Relaxed structures from a DFT study of interstitial Cu at the 1/2⟨110⟩ 60° dislocation in Cu (Fm-3m)

They can include metastable forms and reference structures, such as a clean host or a free molecule. Learned potentials proposed many of the starting structures, and made any amorphous part.

The defect in the dipole's cell (Cu631), relaxed in PBEsol with the first 423 atoms held:
631
Lattice="38.3183 0 -0.6299 1.134 24.7042 0.6525 0 0 7.559" pbc="T T T"
Cu 37.302 9.267 -0.253
Cu 34.447 11.239 -0.177
Cu 25.798 4.902 -0.086
Cu 21.376 4.965 -0.121
Cu 16.905 5.121 -0.135
Cu 22.924 6.986 -0.073
Cu 27.272 6.958 -0.053
Cu 31.613 7.018 -0.056
Cu 18.603 7.118 -0.092
Cu 35.933 7.139 -0.117
Cu 33.022 9.123 -0.106
Cu 36.321 1.027 0.007
Cu 33.232 2.956 -0.027
Cu 37.722 3.107 0.033
Cu 30.205 4.933 -0.049
Cu 34.618 5.036 -0.019
Cu 24.434 9.028 -0.037
Cu 28.729 9.04 -0.048
Cu 20.152 9.137 -0.045
Cu 1.882 7.311 0.271
Cu 36.044 23.65 0.636
Cu 2.519 1.179 0.718
Cu 0.779 5.183 0.729
Cu 37.773 19.651 0.664
Cu 39.147 21.733 0.676
Cu 3.948 3.23 0.837
Cu 36.519 17.538 0.844
Cu 7.054 1.239 0.867
Cu 38.01 13.446 0.908
Cu 16.083 1.089 0.986
Cu 11.574 1.232 0.953
Cu 8.514 3.272 1.002
Cu 5.376 5.264 1.049
Cu 36.582 11.314 0.997
Cu 17.604 3.058 1.067
Cu 13.071 3.241 1.051
Cu 19.151 5.034 1.129
Cu 14.624 5.216 1.125
Cu 9.965 5.306 1.124
Cu 38.073 7.225 1.056
Cu 35.164 9.186 1.094
Cu 34.068 0.947 1.237
Cu 23.59 4.921 1.154
Cu 28.002 4.907 1.194
Cu 32.408 4.977 1.225
Cu 20.756 7.04 1.176
Cu 25.098 6.959 1.198
Cu 29.444 6.98 1.209
Cu 33.777 7.071 1.185
Cu 16.478 7.215 1.163
Cu 8.213 7.37 1.197
Cu 12.332 7.409 1.169
Cu 26.582 9.021 1.222
Cu 22.288 9.067 1.22
Cu 30.876 9.075 1.191
Cu 18.027 9.23 1.212
Cu 13.807 9.441 1.219
Cu 9.595 9.493 1.25
Cu 32.311 11.181 1.15
Cu 35.471 3.026 1.258
Cu 36.843 5.107 1.274
Cu 5.38 9.435 1.33
Cu 19.519 11.247 1.256
Cu 6.79 11.538 1.327
Cu 15.279 11.455 1.26
Cu 11.032 11.574 1.276
Cu 16.753 13.47 1.3
Cu 8.23 13.638 1.325
Cu 12.496 13.624 1.302
Cu 9.696 15.72 1.333
Cu 13.987 15.659 1.337
Cu 6.839 17.767 1.347
Cu 3.883 19.775 1.335
Cu 2.234 23.81 1.326
Cu 4.005 7.338 1.35
Cu 2.533 11.462 1.442
Cu 3.964 13.57 1.393
Cu 1.111 15.571 1.445
Cu 5.401 15.675 1.358
Cu 2.503 17.683 1.365
Cu 15.524 17.684 1.382
Cu 11.186 17.778 1.36
Cu 8.288 19.837 1.367
Cu 12.703 19.811 1.406
Cu 5.296 21.849 1.355
Cu 9.753 21.882 1.421
Cu 6.732 23.905 1.412
Cu 1.119 9.351 1.524
Cu 14.21 21.822 1.469
Cu 15.713 23.815 1.548
Cu 11.227 23.913 1.505
Cu 0.26 1.11 1.93
Cu 36.899 21.653 1.904
Cu 38.3 23.733 1.927
Cu 1.669 3.186 1.986
Cu 38.663 17.619 2.031
Cu 4.785 1.219 2.052
Cu 9.318 1.248 2.18
Cu 13.827 1.177 2.232
Cu 6.231 3.251 2.2
Cu 3.078 5.236 2.17
Cu 38.716 11.397 2.162
Cu 37.29 15.494 2.156
Cu 15.343 3.156 2.32
Cu 10.794 3.279 2.294
Cu 37.302 9.267 2.267
Cu 34.447 11.239 2.343
Cu 35.876 13.363 2.262
Cu 25.798 4.902 2.434
Cu 21.376 4.965 2.399
Cu 16.905 5.121 2.384
Cu 7.662 5.286 2.365
Cu 12.299 5.29 2.387
Cu 22.924 6.986 2.447
Cu 18.603 7.118 2.427
Cu 35.933 7.139 2.403
Cu 14.389 7.326 2.424
Cu 10.282 7.41 2.438
Cu 33.022 9.123 2.414
Cu 36.321 1.027 2.526
Cu 33.232 2.956 2.492
Cu 30.205 4.933 2.47
Cu 34.618 5.036 2.501
Cu 27.272 6.958 2.466
Cu 31.613 7.018 2.463
Cu 6.117 7.343 2.503
Cu 24.434 9.028 2.483
Cu 28.729 9.04 2.472
Cu 20.152 9.137 2.475
Cu 15.915 9.339 2.473
Cu 7.49 9.461 2.54
Cu 11.7 9.499 2.49
Cu 17.398 11.351 2.517
Cu 13.156 11.537 2.525
Cu 37.722 3.107 2.552
Cu 4.665 11.505 2.634
Cu 8.911 11.566 2.556
Cu 6.098 13.609 2.611
Cu 10.362 13.648 2.569
Cu 14.627 13.561 2.56
Cu 16.121 15.583 2.602
Cu 7.548 15.706 2.6
Cu 11.843 15.705 2.593
Cu 4.669 17.732 2.61
Cu 13.359 17.744 2.632
Cu 9.011 17.784 2.611
Cu 1.675 19.72 2.579
Cu 6.086 19.815 2.609
Cu 10.493 19.836 2.647
Cu 3.066 21.799 2.589
Cu 7.524 21.876 2.647
Cu 4.482 23.87 2.623
Cu 3.256 9.406 2.669
Cu 1.828 13.517 2.715
Cu 3.254 15.63 2.651
Cu 14.919 19.76 2.68
Cu 16.449 21.751 2.742
Cu 11.98 21.866 2.709
Cu 8.982 23.918 2.724
Cu 1.882 7.311 2.79
Cu 13.468 23.881 2.791
Cu 2.519 1.179 3.238
Cu 0.779 5.183 3.249
Cu 37.773 19.651 3.183
Cu 39.147 21.733 3.195
Cu 36.044 23.65 3.156
Cu 7.054 1.239 3.387
Cu 3.948 3.23 3.357
Cu 38.01 13.446 3.427
Cu 36.519 17.538 3.364
Cu 16.083 1.089 3.505
Cu 11.574 1.232 3.472
Cu 8.514 3.272 3.521
Cu 36.582 11.314 3.517
Cu 17.604 3.058 3.587
Cu 13.071 3.241 3.571
Cu 19.151 5.034 3.649
Cu 14.624 5.216 3.644
Cu 5.376 5.264 3.569
Cu 9.965 5.306 3.644
Cu 38.073 7.225 3.576
Cu 35.164 9.186 3.614
Cu 23.59 4.921 3.674
Cu 28.002 4.907 3.713
Cu 32.408 4.977 3.744
Cu 20.756 7.04 3.696
Cu 25.098 6.959 3.718
Cu 29.444 6.98 3.729
Cu 33.777 7.071 3.705
Cu 16.478 7.215 3.683
Cu 8.213 7.37 3.717
Cu 12.332 7.409 3.689
Cu 26.582 9.021 3.741
Cu 22.288 9.067 3.739
Cu 30.876 9.075 3.711
Cu 18.027 9.23 3.732
Cu 13.807 9.441 3.739
Cu 32.311 11.181 3.669
Cu 34.068 0.947 3.757
Cu 35.471 3.026 3.777
Cu 36.843 5.107 3.793
Cu 5.38 9.435 3.849
Cu 9.595 9.493 3.769
Cu 19.519 11.247 3.776
Cu 6.79 11.538 3.847
Cu 15.279 11.455 3.779
Cu 11.032 11.574 3.796
Cu 16.753 13.47 3.819
Cu 8.23 13.638 3.844
Cu 12.496 13.624 3.822
Cu 2.234 23.81 3.846
Cu 4.005 7.338 3.87
Cu 3.964 13.57 3.913
Cu 5.401 15.675 3.878
Cu 9.696 15.72 3.853
Cu 13.987 15.659 3.857
Cu 2.503 17.683 3.885
Cu 15.524 17.684 3.902
Cu 6.839 17.767 3.866
Cu 11.186 17.778 3.88
Cu 3.883 19.775 3.854
Cu 8.288 19.837 3.887
Cu 12.703 19.811 3.925
Cu 5.296 21.849 3.875
Cu 9.753 21.882 3.941
Cu 6.732 23.905 3.932
Cu 1.119 9.351 4.043
Cu 2.533 11.462 3.961
Cu 1.111 15.571 3.965
Cu 14.21 21.822 3.989
Cu 11.227 23.913 4.024
Cu 15.713 23.815 4.068
Cu 0.26 1.11 4.449
Cu 36.899 21.653 4.424
Cu 38.3 23.733 4.447
Cu 1.669 3.186 4.505
Cu 38.663 17.619 4.55
Cu 4.785 1.219 4.571
Cu 9.318 1.248 4.7
Cu 6.231 3.251 4.719
Cu 3.078 5.236 4.69
Cu 38.716 11.397 4.681
Cu 37.29 15.494 4.676
Cu 13.827 1.177 4.751
Cu 15.343 3.156 4.84
Cu 10.794 3.279 4.814
Cu 37.302 9.267 4.786
Cu 35.876 13.363 4.781
Cu 21.376 4.965 4.919
Cu 16.905 5.121 4.904
Cu 7.662 5.286 4.885
Cu 12.299 5.29 4.907
Cu 18.603 7.118 4.947
Cu 35.933 7.139 4.922
Cu 14.389 7.326 4.943
Cu 33.022 9.123 4.934
Cu 34.447 11.239 4.862
Cu 36.321 1.027 5.046
Cu 33.232 2.956 5.012
Cu 25.798 4.902 4.953
Cu 30.205 4.933 4.99
Cu 34.618 5.036 5.02
Cu 22.924 6.986 4.966
Cu 27.272 6.958 4.986
Cu 31.613 7.018 4.983
Cu 6.117 7.343 5.022
Cu 10.282 7.41 4.958
Cu 24.434 9.028 5.003
Cu 28.729 9.04 4.992
Cu 20.152 9.137 4.994
Cu 15.915 9.339 4.992
Cu 11.7 9.499 5.01
Cu 17.398 11.351 5.037
Cu 13.156 11.537 5.045
Cu 37.722 3.107 5.072
Cu 7.49 9.461 5.06
Cu 8.911 11.566 5.076
Cu 6.098 13.609 5.131
Cu 10.362 13.648 5.089
Cu 14.627 13.561 5.08
Cu 16.121 15.583 5.122
Cu 7.548 15.706 5.12
Cu 11.843 15.705 5.113
Cu 4.669 17.732 5.129
Cu 9.011 17.784 5.13
Cu 1.675 19.72 5.099
Cu 6.086 19.815 5.129
Cu 3.066 21.799 5.109
Cu 4.482 23.87 5.142
Cu 3.256 9.406 5.188
Cu 4.665 11.505 5.153
Cu 1.828 13.517 5.234
Cu 3.254 15.63 5.17
Cu 13.359 17.744 5.151
Cu 10.493 19.836 5.167
Cu 14.919 19.76 5.199
Cu 7.524 21.876 5.167
Cu 11.98 21.866 5.229
Cu 8.982 23.918 5.244
Cu 1.882 7.311 5.31
Cu 16.449 21.751 5.262
Cu 13.468 23.881 5.311
Cu 37.773 19.651 5.703
Cu 39.147 21.733 5.715
Cu 36.044 23.65 5.675
Cu 2.519 1.179 5.758
Cu 0.779 5.183 5.768
Cu 7.054 1.239 5.907
Cu 3.948 3.23 5.877
Cu 38.01 13.446 5.947
Cu 36.519 17.538 5.883
Cu 16.083 1.089 6.025
Cu 11.574 1.232 5.992
Cu 8.514 3.272 6.041
Cu 36.582 11.314 6.036
Cu 17.604 3.058 6.107
Cu 13.071 3.241 6.09
Cu 5.376 5.264 6.088
Cu 38.073 7.225 6.096
Cu 35.164 9.186 6.133
Cu 23.59 4.921 6.194
Cu 28.002 4.907 6.233
Cu 19.151 5.034 6.168
Cu 14.624 5.216 6.164
Cu 9.965 5.306 6.164
Cu 20.756 7.04 6.215
Cu 25.098 6.959 6.237
Cu 29.444 6.98 6.249
Cu 33.777 7.071 6.224
Cu 16.478 7.215 6.202
Cu 8.213 7.37 6.236
Cu 12.332 7.409 6.209
Cu 30.876 9.075 6.231
Cu 32.311 11.181 6.189
Cu 34.068 0.947 6.277
Cu 35.471 3.026 6.297
Cu 32.408 4.977 6.264
Cu 36.843 5.107 6.313
Cu 26.582 9.021 6.261
Cu 22.288 9.067 6.259
Cu 18.027 9.23 6.251
Cu 13.807 9.441 6.258
Cu 9.595 9.493 6.289
Cu 19.519 11.247 6.296
Cu 15.279 11.455 6.299
Cu 11.032 11.574 6.316
Cu 16.753 13.47 6.339
Cu 12.496 13.624 6.342
Cu 4.005 7.338 6.389
Cu 5.38 9.435 6.369
Cu 6.79 11.538 6.367
Cu 3.964 13.57 6.433
Cu 8.23 13.638 6.364
Cu 5.401 15.675 6.397
Cu 9.696 15.72 6.373
Cu 13.987 15.659 6.377
Cu 2.503 17.683 6.404
Cu 15.524 17.684 6.422
Cu 6.839 17.767 6.386
Cu 11.186 17.778 6.4
Cu 3.883 19.775 6.374
Cu 8.288 19.837 6.406
Cu 12.703 19.811 6.445
Cu 5.296 21.849 6.395
Cu 2.234 23.81 6.365
Cu 2.533 11.462 6.481
Cu 1.111 15.571 6.484
Cu 14.21 21.822 6.509
Cu 9.753 21.882 6.461
Cu 6.732 23.905 6.452
Cu 11.227 23.913 6.544
Cu 1.119 9.351 6.563
Cu 15.713 23.815 6.588
Cu 36.899 21.653 6.944
Cu 0.26 1.11 6.969
Cu 1.669 3.186 7.025
Cu 38.3 23.733 6.966
Cu 4.785 1.219 7.091
Cu 38.663 17.619 7.07
Cu 9.318 1.248 7.22
Cu 6.231 3.251 7.239
Cu 3.078 5.236 7.209
Cu 38.716 11.397 7.201
Cu 37.29 15.494 7.196
Cu 13.827 1.177 7.271
Cu 10.794 3.279 7.334
Cu 35.876 13.363 7.301
Cu 15.343 3.156 7.359
Cu 7.662 5.286 7.405
Cu 12.299 5.29 7.426
Cu 6.117 7.343 7.542
Cu 14.389 7.326 7.463
Cu 10.282 7.41 7.478
Cu 15.915 9.339 7.512
Cu 11.7 9.499 7.53
Cu 7.49 9.461 7.58
Cu 17.398 11.351 7.556
Cu 13.156 11.537 7.565
Cu 8.911 11.566 7.595
Cu 10.362 13.648 7.61
Cu 14.627 13.561 7.599
Cu 16.121 15.583 7.641
Cu 7.548 15.706 7.64
Cu 11.843 15.705 7.633
Cu 4.669 17.732 7.649
Cu 1.675 19.72 7.619
Cu 6.086 19.815 7.648
Cu 3.066 21.799 7.628
Cu 3.256 9.406 7.708
Cu 4.665 11.505 7.673
Cu 6.098 13.609 7.651
Cu 3.254 15.63 7.69
Cu 13.359 17.744 7.671
Cu 9.011 17.784 7.651
Cu 10.493 19.836 7.686
Cu 14.919 19.76 7.72
Cu 7.524 21.876 7.688
Cu 11.98 21.866 7.75
Cu 4.482 23.87 7.662
Cu 1.828 13.517 7.754
Cu 16.449 21.751 7.781
Cu 8.982 23.918 7.763
Cu 13.468 23.881 7.83
Cu 18.336 1.008 -0.262
Cu 22.841 0.844 -0.191
Cu 19.855 2.979 -0.176
Cu 27.324 0.8 -0.096
Cu 24.33 2.852 -0.115
Cu 28.768 2.866 -0.066
Cu 30.179 11.126 -0.07
Cu 31.614 13.232 -0.119
Cu 31.821 0.899 -0.04
Cu 25.905 11.075 -0.021
Cu 21.64 11.162 -0.006
Cu 27.358 13.13 -0.019
Cu 23.101 13.188 0.022
Cu 24.55 15.208 0.044
Cu 28.777 15.215 -0.034
Cu 25.983 17.237 0.051
Cu 21.856 17.416 0.115
Cu 25.477 21.454 0.247
Cu 22.454 23.576 0.337
Cu 27 23.448 0.493
Cu 30.2 21.497 0.568
Cu 34.687 21.594 0.638
Cu 31.558 23.545 0.599
Cu 28.992 19.421 0.743
Cu 33.414 19.511 0.736
Cu 20.588 0.925 1.021
Cu 35.154 15.415 0.971
Cu 32.235 17.39 1.008
Cu 25.088 0.782 1.132
Cu 22.098 2.905 1.112
Cu 33.745 13.294 1.071
Cu 30.895 15.277 1.142
Cu 29.574 0.851 1.198
Cu 26.548 2.84 1.172
Cu 30.998 2.91 1.215
Cu 23.769 11.102 1.249
Cu 28.045 11.086 1.221
Cu 29.487 13.172 1.201
Cu 25.515 19.303 1.248
Cu 25.226 13.137 1.266
Cu 20.984 13.27 1.292
Cu 26.659 15.18 1.274
Cu 22.448 15.293 1.324
Cu 18.24 15.483 1.342
Cu 28.026 17.266 1.256
Cu 23.923 17.318 1.353
Cu 19.768 17.506 1.388
Cu 21.425 19.525 1.444
Cu 17.095 19.686 1.433
Cu 23.181 21.509 1.495
Cu 18.668 21.683 1.493
Cu 20.202 23.659 1.572
Cu 27.894 21.484 1.733
Cu 24.731 23.474 1.652
Cu 29.293 23.505 1.815
Cu 32.464 21.551 1.877
Cu 33.809 23.605 1.882
Cu 31.25 19.462 1.997
Cu 35.596 19.572 1.968
Cu 34.367 17.461 2.175
Cu 22.841 0.839 2.326
Cu 18.335 1.009 2.257
Cu 19.854 2.98 2.343
Cu 33.02 15.345 2.314
Cu 27.319 0.783 2.431
Cu 24.329 2.849 2.406
Cu 31.615 13.232 2.402
Cu 30.123 17.318 2.377
Cu 31.818 0.901 2.482
Cu 28.765 2.861 2.457
Cu 25.906 11.077 2.499
Cu 30.18 11.125 2.451
Cu 21.64 11.162 2.514
Cu 27.358 13.135 2.499
Cu 23.102 13.19 2.542
Cu 28.771 15.224 2.484
Cu 27.367 19.323 2.513
Cu 18.871 13.366 2.557
Cu 24.551 15.218 2.564
Cu 20.348 15.388 2.596
Cu 25.978 17.263 2.587
Cu 21.865 17.414 2.643
Cu 17.656 17.595 2.648
Cu 23.577 19.431 2.71
Cu 19.27 19.61 2.699
Cu 25.501 21.376 2.776
Cu 20.909 21.603 2.754
Cu 22.46 23.569 2.849
Cu 17.955 23.741 2.821
Cu 26.999 23.403 3.034
Cu 30.2 21.518 3.075
Cu 31.552 23.553 3.12
Cu 34.692 21.599 3.159
Cu 33.426 19.516 3.253
Cu 20.587 0.928 3.537
Cu 35.153 15.417 3.49
Cu 32.234 17.395 3.525
Cu 29.366 19.357 3.498
Cu 22.097 2.907 3.63
Cu 33.745 13.295 3.591
Cu 25.086 0.769 3.65
Cu 29.549 0.822 3.72
Cu 26.546 2.833 3.692
Cu 30.99 2.901 3.736
Cu 28.045 11.088 3.74
Cu 29.486 13.178 3.719
Cu 30.893 15.284 3.663
Cu 23.769 11.103 3.769
Cu 25.228 13.141 3.784
Cu 20.985 13.272 3.811
Cu 26.666 15.193 3.788
Cu 22.452 15.297 3.844
Cu 28.037 17.32 3.806
Cu 18.24 15.484 3.861
Cu 23.941 17.326 3.895
Cu 19.771 17.508 3.909
Cu 17.093 19.687 3.95
Cu 21.44 19.529 3.962
Cu 23.167 21.516 4.02
Cu 18.668 21.685 4.01
Cu 25.668 19.328 4.076
Cu 20.203 23.662 4.089
Cu 24.724 23.468 4.162
Cu 27.756 21.192 4.285
Cu 29.227 23.419 4.34
Cu 32.465 21.558 4.394
Cu 33.805 23.607 4.402
Cu 35.602 19.573 4.486
Cu 31.37 19.444 4.639
Cu 34.366 17.462 4.693
Cu 22.839 0.848 4.84
Cu 18.336 1.008 4.777
Cu 33.02 15.348 4.833
Cu 27.312 0.767 4.947
Cu 24.329 2.853 4.923
Cu 19.854 2.979 4.863
Cu 31.614 13.234 4.921
Cu 30.132 17.345 4.928
Cu 31.809 0.891 5
Cu 28.763 2.855 4.974
Cu 25.906 11.077 5.018
Cu 30.18 11.127 4.97
Cu 21.639 11.162 5.033
Cu 27.359 13.138 5.016
Cu 28.776 15.234 4.998
Cu 23.101 13.188 5.06
Cu 18.871 13.366 5.077
Cu 24.552 15.208 5.084
Cu 20.35 15.39 5.116
Cu 25.995 17.224 5.129
Cu 21.867 17.42 5.162
Cu 17.653 17.594 5.166
Cu 19.258 19.61 5.211
Cu 23.597 19.447 5.253
Cu 25.416 21.404 5.35
Cu 20.898 21.61 5.271
Cu 17.955 23.741 5.341
Cu 22.454 23.582 5.365
Cu 26.985 23.374 5.538
Cu 30.167 21.447 5.594
Cu 31.529 23.525 5.639
Cu 34.692 21.6 5.677
Cu 28.94 19.389 5.848
Cu 33.467 19.51 5.811
Cu 35.154 15.417 6.009
Cu 20.589 0.926 6.06
Cu 33.745 13.294 6.11
Cu 32.246 17.396 6.06
Cu 25.085 0.785 6.162
Cu 29.561 0.831 6.238
Cu 26.547 2.84 6.208
Cu 22.098 2.905 6.151
Cu 29.486 13.179 6.237
Cu 30.896 15.285 6.182
Cu 30.994 2.904 6.254
Cu 23.768 11.101 6.288
Cu 28.044 11.087 6.259
Cu 25.227 13.135 6.304
Cu 20.985 13.272 6.331
Cu 26.665 15.168 6.314
Cu 28.026 17.264 6.323
Cu 22.451 15.295 6.363
Cu 18.24 15.483 6.381
Cu 23.939 17.324 6.402
Cu 19.764 17.506 6.425
Cu 26.413 19.384 6.46
Cu 21.399 19.529 6.464
Cu 17.094 19.686 6.472
Cu 23.138 21.542 6.54
Cu 18.668 21.682 6.531
Cu 20.203 23.66 6.611
Cu 24.711 23.5 6.681
Cu 27.856 21.381 6.818
Cu 32.452 21.534 6.912
Cu 29.267 23.456 6.857
Cu 33.802 23.599 6.92
Cu 35.613 19.571 7.016
Cu 31.203 19.457 7.07
Cu 34.374 17.459 7.219
Cu 33.023 15.344 7.353
Cu 30.115 17.334 7.436
Cu 18.87 13.365 7.597
Cu 20.348 15.388 7.635
Cu 17.653 17.593 7.687
Cu 23.504 19.435 7.676
Cu 19.262 19.608 7.74
Cu 20.9 21.603 7.798
Cu 17.956 23.74 7.861
